Formula & System & Method & Remark & Result \\
\hline
F on O's site in amorphous InGaZnO4 & at an O site originally bonded to Ga at 1.81 Å, Zn at 2.00 Å, In at 2.10 Å, Fermi level at the conduction band minimum, against ½F2 and ½O2 & r2SCAN & a learned potential made the glass; not checked against measurements; one site in one model; in a larger cell the conduction band may take its electrons; includes a lasting rearrangement of the glass & E^f (q = -1) 1.09 eV \\
substitutional fluorine impurity (F_O) in an amorphous oxide of In and Zn in the atomic ratio 2:1 & replacing O that was bonded to In at 2.07, 2.15, 2.23 and 2.52 Å, Fermi energy at the conduction band edge, with respect to ½F$_2$ and ½O$_2$ & DD-PBE0 & a learned potential made the glass; not checked against measurements; one site in one model & E^f (q = +1) -1.25 eV \\
CH3C(CH)CH3 adsorbed on Si-terminated TaSi2(10-12) & - & RPBE//rev-vdW-DF2 & the same calculation in rev-vdW-DF2 missed its lab check & formation energy w.r.t. CH$_4$(g) + H$_2$(g) 3.86 eV \\
Mo adatom on the bcc Mo(321) surface & bigger slab supercell, 144 atomic sites, without reconstruction & RPBE & not checked against measurements & formation energy referenced to the bulk 0.45 eV \\
CH$_2$C on the Al-terminated (110) surface of Al$_3$Ti & - & optB88-vdW//rev-vdW-DF2 & the same calculation in rev-vdW-DF2 missed its lab check & formation energy w.r.t. CH$_4$(g) + H$_2$(g) 2.23 eV \\
N vacancy near the interface of SiO$_2$ on Si$_3$N$_4$ & 3.1 Å deep in amorphous Si$_3$N$_4$ measured from interface 1, site bonded to 3 Si atoms, Fermi level at its own VBM, N$_2$ molecules as reservoir & HSE06 & one site in one model; a nearby site is lower; a lower state of another sort isn't counted; not checked against measurements & defect formation energy E$_f$ for q = -2 10.55 eV \\
adsorbed CCHCH(C)O on Ru(0001) & - & rev-vdW-DF2 & this method missed its lab check & formation energy taking CH$_4$(g), H$_2$O(g) and H$_2$(g) as reference states 4.49 eV \\
CH$_3$NH bound to the Si-terminated (210) face of HfSi (unit cell with b < c < a) & - & RPBE//rev-vdW-DF2 & the same calculation in rev-vdW-DF2 missed its lab check & formation energy taking CH$_4$(g), NH$_3$(g) and H$_2$(g) as reference states 0.93 eV \\